Calculated properties

crystal & space group & case & theory & remark & result \\
\hline
θ-alumina & - & Ar interstitial (Ar_i), at the global minimum of its migration energy profile & PBEsol & not checked against measurements & lowest principal value of the elastic dipole (positive if it expands the crystal) (charge 0) 14.7 eV; middle principal value of the elastic dipole (positive if it expands the crystal) (charge 0) 23.0 eV; highest principal value of the elastic dipole (positive if it expands the crystal) (charge 0) 25.5 eV \\
w-aluminum nitride & - & Be–Zn complex (Be_Al–Zn_Al), ground-state configuration in each charge state & DD-r2SCAN & not checked against measurements & lowest principal value of the elastic dipole (positive if it expands the crystal) (charge -1, Fermi level at the valence band top) -7.3 eV; middle principal value of the elastic dipole (positive if it expands the crystal) (charge -1, Fermi level at the valence band top) 4.7 eV; highest principal value of the elastic dipole (positive if it expands the crystal) (charge -1, Fermi level at the valence band top) 5.1 eV \\
α-quartz SiO2 & P3221 & Mg on Si's site next to interstitial F, in its lowest form at each charge & HSE06 & the supercell may bias an open shell's anisotropy; not checked against measurements & lowest principal value of the elastic dipole (positive if it expands the crystal) (charge -2, Fermi level at the valence band top) 0.8 eV; middle principal value of the elastic dipole (positive if it expands the crystal) (charge -2, Fermi level at the valence band top) 5.3 eV; highest principal value of the elastic dipole (positive if it expands the crystal) (charge -2, Fermi level at the valence band top) 7.7 eV \\
4H-silicon carbide & - & As–Sc complex (As_Si–Sc_Si), ground-state configuration in each charge state & r²SCAN & not checked against measurements & lowest principal value of the elastic dipole (positive if it expands the crystal) (charge 0) 12.3 eV; middle principal value of the elastic dipole (positive if it expands the crystal) (charge 0) 18.8 eV; highest principal value of the elastic dipole (positive if it expands the crystal) (charge 0) 18.8 eV \\
monoclinic hafnium oxide & - & Lu–Sn complex (Lu_Hf–Sn_Hf), ground-state configuration in each charge state & r²SCAN & the supercell may bias an open shell's anisotropy; not checked against measurements & lowest principal value of the elastic dipole (positive if it expands the crystal) (charge 0) 3.9 eV; middle principal value of the elastic dipole (positive if it expands the crystal) (charge 0) 9.2 eV; highest principal value of the elastic dipole (positive if it expands the crystal) (charge 0) 12.2 eV \\
monoclinic zirconia & - & Cl–F complex (Cl_O–F_i), ground-state configuration in each charge state & r²SCAN & not checked against measurements & lowest principal value of the elastic dipole (positive if it expands the crystal) (charge 0) 4.2 eV; middle principal value of the elastic dipole (positive if it expands the crystal) (charge 0) 12.5 eV; highest principal value of the elastic dipole (positive if it expands the crystal) (charge 0) 18.3 eV \\
silicon-I & - & Pt–Na complex (Pt_Si–Na_i), ground-state configuration in each charge state & r²SCAN & the spin is unsure & lowest principal value of the elastic dipole (positive if it expands the crystal) (charge 0) 1.3 eV; middle principal value of the elastic dipole (positive if it expands the crystal) (charge 0) 8.1 eV; highest principal value of the elastic dipole (positive if it expands the crystal) (charge 0) 14.3 eV \\